Within r2SCAN+rVV10, the reaction OH* + FC6H4NH2 → C6H5FN* + H2O on OH-terminated amorphous SiO2 (4.1 OH nm⁻²) (A = 1.45 nm² per cell) (remark: one patch of a glass that a learned potential made; the slab has a lower form) is found to have a transition-state Bader charge of the reacting Si atom of 3.32 e, a transition-state Bader charge of the reacting O atom of -1.27 e, a transition-state Bader charge of the reacting N atom of -1.47 e and a transition-state Bader charge of the reacting H atom of 0.57 e.